Simulation summary

We ran DFT-r2SCAN on tetragonal Pt₄Cu₃Ga in I4/mmm and found that its G-modulus is 64.8 GPa, its elastic modulus (E) is 177 GPa, its Poisson ratio is 0.36, its density is 15.8 g cm⁻³, its bulk modulus (K) is 212 GPa and its universal anisotropy index (5G_V/GR + KV/KR − 6) is 1.6.
We ran r²SCAN+rVV10 on rhombohedral LaMg₃Sb₃ in R-3 and found that its G-modulus is 26.7 GPa, its elastic modulus (E) is 66.4 GPa, its Poisson ratio is 0.24, its density is 4.44 g cm⁻³, its bulk modulus (K) is 42.9 GPa and its universal anisotropy index (5G_V/GR + KV/KR − 6) is 0.28.
We ran r²SCAN+rVV10 on trigonal InGeAsS in P3m1 and found that its G-modulus is 20.5 GPa, its elastic modulus (E) is 50.8 GPa, its Poisson ratio is 0.24, its density is 4.84 g cm⁻³, its bulk modulus (K) is 25.3 GPa and its universal anisotropy index (5G_V/GR + KV/KR − 6) is 3.4.
We ran DFT-r2SCAN on tetragonal HfRh₂IrB in P4/mmm and found that its G-modulus is 114 GPa, its elastic modulus (E) is 297 GPa, its Poisson ratio is 0.31, its density is 14 g cm⁻³, its bulk modulus (K) is 256 GPa and its universal anisotropy index (5G_V/GR + KV/KR − 6) is 0.25.
We ran r²SCAN+U on triclinic MnNb₄O₁₂ in P1 and found that its G-modulus is 57.8 GPa, its elastic modulus (E) is 143 GPa, its Poisson ratio is 0.23, its density is 4.84 g cm⁻³, its bulk modulus (K) is 87.3 GPa and its universal anisotropy index (5G_V/GR + KV/KR − 6) is 0.35.
When monoclinic Ba₃Mg₂Bi₄ in C2/m is calculated with r²SCAN+rVV10, the G-modulus is 19.3 GPa, the elastic modulus (E) is 48.3 GPa, the Poisson ratio is 0.25, the density is 6.48 g cm⁻³, the bulk modulus (K) is 32.3 GPa and the universal anisotropy index (5G_V/GR + KV/KR − 6) is 0.44.
When tetragonal LaCuGeF in P4/nmm is calculated with DFT-r2SCAN, the G-modulus is 49.1 GPa, the elastic modulus (E) is 126 GPa, the Poisson ratio is 0.28, the density is 6.91 g cm⁻³, the bulk modulus (K) is 97.0 GPa and the universal anisotropy index (5G_V/GR + KV/KR − 6) is 0.46.
When tetragonal Cu₃Au₁₂In in P4/mmm is calculated with DFT-r2SCAN, the G-modulus is 18.6 GPa, the elastic modulus (E) is 53.6 GPa, the Poisson ratio is 0.44, the density is 16.6 g cm⁻³, the bulk modulus (K) is 147 GPa and the universal anisotropy index (5G_V/GR + KV/KR − 6) is 0.36.
When triclinic Cu₃Mn₂F₁₂·12H₂O in P-1 is calculated with r²SCAN+U, the G-modulus is 16.1 GPa, the elastic modulus (E) is 42.1 GPa, the Poisson ratio is 0.31, the density is 2.73 g cm⁻³, the bulk modulus (K) is 34.8 GPa and the universal anisotropy index (5G_V/GR + KV/KR − 6) is 0.62.
When monoclinic CuSe₃O₉ in Cc is calculated with DFT-r2SCAN, the G-modulus is 13.0 GPa, the elastic modulus (E) is 30.2 GPa, the Poisson ratio is 0.16, the density is 3.65 g cm⁻³, the bulk modulus (K) is 14.0 GPa and the universal anisotropy index (5G_V/GR + KV/KR − 6) is 1.6.
When tetragonal TiMn₂Ga₄ in I4/mmm is calculated with DFT-r2SCAN, the G-modulus is 64.7 GPa, the elastic modulus (E) is 157 GPa, the Poisson ratio is 0.22, the density is 7.05 g cm⁻³, the bulk modulus (K) is 90.6 GPa and the universal anisotropy index (5G_V/GR + KV/KR − 6) is 0.49.
When orthorhombic mercury(II) sulfide in Pmmn is calculated with r²SCAN+rVV10, the G-modulus is 9.2 GPa, the elastic modulus (E) is 24.8 GPa, the Poisson ratio is 0.35, the density is 7.68 g cm⁻³, the bulk modulus (K) is 22.6 GPa and the universal anisotropy index (5G_V/GR + KV/KR − 6) is 2.1. As measured, HgS (cinnabar) has a bulk modulus of 19.4 GPa (isothermal, powder XRD). As measured, HgS (cinnabar, P3121) has a density of 8.05 g/cm³ (single crystal).
When orthorhombic NbAuZnGa in Pmmm is calculated with DFT-r2SCAN, the G-modulus is 65.5 GPa, the elastic modulus (E) is 172 GPa, the Poisson ratio is 0.31, the density is 11 g cm⁻³, the bulk modulus (K) is 152 GPa and the universal anisotropy index (5G_V/GR + KV/KR − 6) is 0.31.
When LaMgPt2P2 in P-3m1 is calculated with DFT-r2SCAN, the G-modulus is 30.0 GPa, the elastic modulus (E) is 82.6 GPa, the Poisson ratio is 0.38, the density is 9.03 g cm⁻³, the bulk modulus (K) is 104 GPa and the universal anisotropy index (5G_V/GR + KV/KR − 6) is 4.3.
We ran DFT-r2SCAN on hexagonal BaIr₂In₉ in P6/mmm and found that its G-modulus is 34.3 GPa, its elastic modulus (E) is 88.2 GPa, its Poisson ratio is 0.29, its density is 8.65 g cm⁻³, its bulk modulus (K) is 67.0 GPa and its universal anisotropy index (5G_V/GR + KV/KR − 6) is 0.18.
When hexagonal Ni₂Co₃S₈ in P6₃mc is calculated with DFT-r2SCAN, the G-modulus is 48.6 GPa, the elastic modulus (E) is 127 GPa, the Poisson ratio is 0.30, the density is 4.71 g cm⁻³, the bulk modulus (K) is 107 GPa and the universal anisotropy index (5G_V/GR + KV/KR − 6) is 0.15.